Simulation summary

Q: What does r2SCAN+rVV10 give for InMe3 adsorbed on GaN(0001), with three F for every four top Ga atoms (coverage 0.95 per nm², reacted: split into InC2H6 (on F and Ga) and CH3 (on Ga), 1 In-C bond opened) (remark: the slab has an unscreened polarization field)?
A: The total Bader charge of the atoms originally in the adsorbate is 0.72 e and the vacuum energy level shift on adsorption is -1.28 eV.

Q: What does harmonic transition-state theory on rev-vdW-DF2 give for the decomposition of chemisorbed or physisorbed Al(CH₃)₃F to surface-bound Al(CH₃)₃ and F on Al/Ru-terminated RuAl(110) (remark: this method missed its lab check on barriers; a bond is so stretched that an adsorbate may be little more than its pieces; only an estimate, as no saddle converged)?
A: The log10(k_f/s⁻¹) at 200 °C is 9.7, the log10(k_f/s⁻¹) at 300 °C is 10.2 and the log10(k_f/s⁻¹) at 400 °C is 10.6.

Q: What does r2SCAN+rVV10 give for the reaction Al-N + H2S → Al-SH + H-N of one molecule with one Al-N bond in a-AlN (at one 1.81 Å bond picked for a low transition state and for a low product, with the attacked Al bonded to 4 N, and the leaving N to 4 Al at angles of 86°, 109° and 126° to the bond, at the transition state) (remark: a learned potential made the glass; other bonds change too; the attacked bond doesn't fully break)?
A: The net Bader charge of the aluminum atom under attack is 2.42 e, the leaving N Bader charge is -2.22 e, the Bader charge q of the S from the incoming molecule is -0.52 e and the Bader effective charge of the H atom that undergoes transfer is 0.18 e.

Task: estimate the HSE06 on r2SCAN geometries result for a Zn atom (bonded to 3 O and 1 H; to 4 O without the defect; 1.94 Å from the defect) at an O vacancy holding one H (charge +1; as H on metal; the missing O was bonded to 1 Ga and 3 Zn; nearest metals Ga at 1.8 Å, Zn at 2.0 Å, Zn at 2.3 Å, Zn at 3.1 Å and Ga at 3.4 Å) in amorphous Ga-Zn oxide (Ga:Zn = 1:2) (remark: such values missed their lab check; a learned potential made the glass; includes a lasting rearrangement of the glass).
Answer: C_Q (e²qQ/h) of ⁶⁷Zn 38.4 MHz

Q: What does DLPNO-CCSD(T)/CBS//B3LYP-D4 plus ωB97M-V/SMD solvation give for the breaking of the Si-N bond in a cluster model of SiCN, SiF₃-N(CH₃)₂, on reaction with HF in the aqueous phase (3 additional explicit water molecules, 1 M etchant, associative mechanism) (remark: this method missed its lab check)?
A: The Gibbs free energy of the product complex relative to the separated reactants at 25 °C is -119.3 kJ/mol.

Q: What does r2SCAN give for an In atom (bonded to 6 O; 3.07 Å from the defect) at an O vacancy with one H 3.5 Å away (charge -1; as H on metal; the missing O was bonded to 1 In and 2 Ga; the metals nearest to the vacant site are In at 1.5 Å, Ga at 1.7 Å, In at 2.6 Å, Ga at 2.9 Å and Ga at 3.2 Å) in a-InGaZnO (In:Ga:Zn = 1:2:1) (remark: such values missed their lab check, which had only other elements; a learned potential made the glass; metals trap two of the electrons, and in HSE06 such forms are almost never as stable as charge +1)?
A: The ¹¹⁵In NMR quadrupolar coupling parameter C_Q is 218 MHz and the EFG asymmetry parameter η is 0.58.

Task: estimate the DD-PBE0 on HSE06 geometries result for a Zn–Se defect pair (Zn_{Si}–Se_{Si}) in Si (charge +1, spin 1/2, about Cs symmetry, nucleus: Si with 4 Si at 2.35 to 2.36 Å, 3.8 Å from the atom with the most spin, mean of 2 alike, the lower in isotropic coupling's size of 2 such) (remark: probably depends on the cell's size; the isotropic part lacks core polarization).
Answer: isotropic HFCC of ²⁹Si -2.90 MHz and b(²⁹Si) (A∥ = a + 2b) -2.22 MHz

Q: What does HSE06 ΔSCF on r2SCAN geometries give for a Ga atom (with a share of the trapped electrons; neighbours O at 1.86 and 1.98 Å; H at 1.63 Å; nearest metal Ga at 2.56 Å; 1.62 Å from the defect) at an O vacancy with one H 2.9 Å away (charge -1; as H on metal; the missing O was bonded to 3 Ga; the metals nearest to the vacant site are Ga at 1.5 Å, Ga at 1.6 Å, Ga at 2.1 Å, Ga at 3.1 Å and Ga at 3.5 Å) in amorphous Ga-Zn mixed oxide with a molar Ga-to-Zn ratio of 5:1 (remark: not checked against measurements; a learned potential made the glass; metals trap two of the electrons; without the cell's charged background, about 0.2 eV higher per unit of positive charge)?
A: The ΔE_B(Ga 2p) with respect to the pristine-film Ga average is -0.63 eV.